DFT results

1. barium zinc oxysulfide (BaZnOS) (space group Cmcm, #63): GGA-PBEsol shear modulus (Hill average) 38.89 GPa, Young's modulus (Hill average) 98.03 GPa
2. HfZrTi₂Se₈ (space group P2/m, #10): r2SCAN+rVV10 density of states within about 0.4 eV of the Fermi level 0.181 states/eV per atom
3. LiPd₂Sb (space group Fm3̄m, #225), neutral Va_Li center, 32-atom cell, μ_i = μ_i(pure element): GGA-PBE formation energy 1.45 eV
4. (001)-oriented B20 chromium monosilicide surface, 4.5 Å thick: r2SCAN meta-GGA (remark: doubtful) density of states within about 0.2 eV of the Fermi level 0.473 states/eV per atom
5. ordered W₀.₂₅Mo₀.₇₅S₂ (space group Imm2, #44), Fe_Mo center (site 1 of 2), 1 in every 6 substituted: rev-vdW-DF2 net spin moment of the cell 2.002 μB, largest spin moment on one atom 1.699 μB
6. bcc niobium: WC density of states within about 0.2 eV of the Fermi level 1.536 states/eV per atom, mean Fermi velocity 5.571 10⁵ m/s
7. (100)-oriented orthorhombic magnesium germanium nitride surface (space group Pna2₁, #33), 5.5 Å thick: GGA-PBEsol mean distance to the nearest neighbour 1.827 Å, distance between the film's outermost nuclei 3.753 Å, shortest distance between two atoms 1.766 Å
8. (101̄0)-oriented W₂AlN surface (space group P6₃/mmc, #194), 12.3 Å thick: PET-MAD-S 1.6 (machine-learned potential) surface energy 2.88 J/m²
9. ordered Ti₀.₇₅Zr₀.₂₅S₂ (space group P2/m, #10): PBE+rVV10L (remark: doubtful: it includes the strain energy of another functional's geometry) formation energy -1.41 eV per atom
10. Ga3BP3Sb (space group P3m1), neutral P-on-Ga antisite (site 2 of 3), 32-atom cell: DFT-LDA density of states within about 0.4 eV of the Fermi level 0.219 states/eV per atom
11. InGaNAs (space group P3m1, #156): RPBE+D3 density of states within about 0.2 eV of the Fermi level 0.297 states/eV per atom
12. Zr, (111) film, about 10 Å thick, with Hf for the outermost Zr: PW91 work function 4.42 eV
13. (100)-oriented GaAl₅As₆ surface (space group C2/m, #12), 6.7 Å thick: r2SCAN meta-GGA work function 4.59 eV
14. Sr₂ZrTiO₆ (space group I4/m, #87), La_Sr center, 1 in every 8 substituted: r2SCAN meta-GGA (remark: doubtful: the moment doesn't fit the electron count, so bands are partly filled on this k-mesh) net spin moment of the cell 0.761 μB, largest spin moment on one atom 0.145 μB
15. Bi2Sb4Se2Te7 (space group Cm), I substituting for Te (site 6 of 7), 14.3% I: GGA-PBEsol calculated gap between filled and empty levels 0.000 eV
16. ScIn3N4 (space group Pm-3m): DFT-LDA bulk modulus 190 GPa